Compound; Case; Theory; Remark; TS bond length of the new H-C bond [Å]; TS bond length of the new In-O bond [Å]; Saddle-point distance R(O···H) of the bond broken in the reaction [Å]; Saddle-point distance R(In···C) of the bond broken in the reaction [Å]; Imaginary wavenumber of the transition state (lower limit) [cm^-1]
α-cristobalite SiO2(101) with 4.9 single silanols per nm²; "reaction Al-O-H* + InMe3 → Al-O-InMe2* + CH4 (next cycle's ligand exchange; following O-H* + AlMe3 → O-AlMe2* + CH4 and then O-AlMe2* + H2O → O-AlMe(OH)* + CH4 and then O-AlMe(OH)* + H2O → O-Al(OH)2* + CH4; the grafted Al is bonded to one O and one OH of the surface), 1.63 nm² cell"; r2SCAN+rVV10; "the reference surface relaxed to a lower form; the starting fragment isn't quite the equation's"; 1.47; 2.30; 1.19; 2.37; 917